| crystal | symmetry | case | functional | remark | formation energy with Fermi level in mid gap [eV] |
|---|---|---|---|---|---|
| tetragonal AgZn$_2$AlSe$_4$ | I-42m | lithium on the zinc site, under the most favorable growth conditions for the defect | r2SCAN with HSE06 band edges | further charges may be stable | 0.03 |
| tetragonal Ag$_2$ZnSnTe$_4$ | I-4 | strontium on the silver site, 2c site (0, 0.5, 0.25), most favorable growth conditions for this defect | r2SCAN+rVV10 with HSE06 band edges | - | 1.55 |
| Al3 O8 Pb2 Sm1 | Pn-3m, No. 224 | Bi_Pb, Δμ at the growth limit of lowest defect ΔHf | r2SCAN with HSE06 band edges | further charges may be stable; The perfect crystal gains by a distortion that a defect or a carrier set off in another calculation, so it is probably unstable at 0 K, and these numbers are for the undistorted form | 0.16 |
| monoclinic Ba$_2$LaAg$_5$S$_6$ | C2/m | vacant lanthanum site, under the most favorable growth conditions for the defect | r2SCAN with HSE06 band edges | further charges may be stable | 0.72 |
| rock-salt SrS | Fm-3m | interstitial H, in the growth that favours it most | r2SCAN+rVV10 with HSE06 band edges | - | 1.74 |
| orthorhombic ordered Ba$_{0.25}$Sr$_{0.75}$O | Cmmm | lanthanum on the strontium site, 2b position, fractional coordinates 0.5, 0, 0, optimal growth conditions for forming the defect | r2SCAN with HSE06 band edges | - | -1.73 |
| K2AgAs3Se6 | P21/c | Se vacancy, site 4e at 0.09 0.22 0.06, in the growth that favours it most | r2SCAN+rVV10 with HSE06 band edges | further charges may be stable | 1.36 |
| trigonal Sr$_3$Mg$_2$Cu$_2$As$_4$ | P-3m1 | oxygen on the arsenic site, Wyckoff 2d, x = 1/3, y = 2/3, z = 0.61, chemical potentials most favourable to this defect | r2SCAN with HSE06 band edges | - | 2.16 |
| cubic ordered Mg$_{0.75}$Hg$_{0.25}$Te | P-43m | interstitial magnesium, under the most favorable growth conditions for the defect | r2SCAN+rVV10 with HSE06 band edges | further charges may be stable | 1.05 |
| rhombohedral ZnTiF$_6$ | R-3 | vacant zinc site, under the most favorable growth conditions for the defect | r2SCAN with HSE06 band edges | - | 0.77 |
| orthorhombic LaYTe$_3$ | Cmcm | magnesium on the lanthanum site, under the most favorable growth conditions for the defect | r2SCAN+rVV10 with HSE06 band edges | - | 0.90 |
| monoclinic Cu$_2$CdSnSe$_2$S$_2$ | C2 | vacant copper site, under the most favorable growth conditions for the defect | r2SCAN with HSE06 band edges | - | 0.53 |